First-principles data

BeCuGaSe$_3$ (Cm) was studied in Boltzmann equation in r2SCAN, where its off-diagonal fraction κ$_{OD}$/κ$_L$ at room temperature (BTE, r2SCAN) equals 0.66 %, its highest-to-lowest directional ratio of lattice thermal conductivity κ$_l$ at room temperature obtained by solving the BTE with r2SCAN force constants equals 1.33, its κ$_{lat}$ along the lowest-conductivity axis (T = 300 K, BTE, r²SCAN) equals 9.16 W/m·K, its mean relative spectral width of the phonon modes at room temperature from Boltzmann transport theory at the r²SCAN level equals 1.25 % and its average κ$_L$ (r2SCAN, 300 K) equals 10.59 W/m·K.

defect chalcopyrite zinc gallium sulfide was studied in a calculation of effective masses (r2SCAN on HSE06's structure, without spin-orbit coupling), where its m*$_{DOS}$,e equals 0.25 mₑ, its hole DOS mass equals 3.53 mₑ, its mean hole effective mass m$_h$* equals 1.08 mₑ, its smallest splitting between the lowest and next conduction bands near the conduction band minimum equals 0.79 eV, its smallest principal value of the conduction-band effective mass tensor equals 0.24 mₑ and its largest principal value of the conduction-band effective mass tensor equals 0.29 mₑ.

SrSm2O4 (Fd-3m) was studied in r2SCAN meta-GGA (remark: 4f moments left out), where its net spin moment equals 0.00 μB per atom.

CdCuO$_4$V (Cmcm) was studied in r2SCAN+U, where its integrated molar absorption coefficient of the strongest IR line equals 1498 km/mol per formula unit, its total integrated infrared absorption intensity per unit volume equals 55.34 km/mol per Å³, its fraction of the total IR intensity in the strongest line equals 31 % and its frequency of the highest optical mode at q = 0 neglecting LO–TO splitting equals 839 cm⁻¹.

Within r2SCAN meta-GGA, LiAlSe2 (Pna21) is found to have a r2SCAN phonon thermal conductivity in the a direction at room temperature from Boltzmann transport theory of 8.81 W/m·K, a lattice thermal conductivity along the b axis at room temperature (BTE, r2SCAN) of 8.59 W/m·K, a c-axis lattice thermal conductivity at room temperature from the Boltzmann transport equation with r2SCAN of 9.78 W/m·K, a mean free path above which phonons carry half of the heat at room temperature (Boltzmann transport, r²SCAN) of 159.4 nm, an average lattice thermal conductivity κ$_L$ at room temperature without isotope scattering (Boltzmann transport equation, r2SCAN) of 9.48 W/m·K and a four-phonon contribution to the total scattering rate of heat-carrying phonons at room temperature (BTE, r2SCAN) of 11.3 %.

Within r2SCAN+rVV10, Dy$_4$SnTe$_3$ (I4/mmm) is found to have a median-to-maximum ratio of the plasma frequencies along the three principal axes of 1, a solar absorptance of a flat surface of 58 %, a visible light transmittance of a film 10 nm thick of 44 %, a −ε$_1$/ε$_2$ at 1064 nm of 0.59, an optical reflectivity at a wavelength of 1064 nm of 51 % and a reflectance contrast between polarisations at 1064 nm of 1 points.

Within Meep, on r2SCAN with the gap of HSE06, SrZrTeO6 (P312) is found to have an ER of the wire-grid polarizer (WGP) at 248 nm of 0.4 dB and a pass-axis transmittance of the wire grid at 248 nm of 99 %.

Pd$_2$Y$_3$(10-10) (R-3) was studied in DFT-LDA, where its WF equals 3.54 eV.